Computed values

[DFT-r2SCAN] CuLaSTe (space group P2_1/c, no. 14): density = 6.33 g/cm³, energy above competing phases = -10 meV/atom, cohesive energy = 4.77 eV/atom